bare Cu₂O(111) surface, surface Cu atom (bonded to 2 O, and to Cl of the adsorbate; level with the adsorbate-free surface's top heavy atom) beside reacted Si2Cl6 (split into Cl4Si2 (on Cu and O) and 2 × Cl (on Cu)), 0.81 nm⁻² coverage
functional: r2SCAN ΔSCF on r2SCAN+rVV10 geometries
remark: its lab check passed, but had no case like this; another termination may be more stable; the surface is metastable, as it has a lower form; other products may be lower; less sure for a transition metal in a compound
initial-state component of the Cu 2p3/2 binding energy shift with respect to the substrate line: -0.01 eV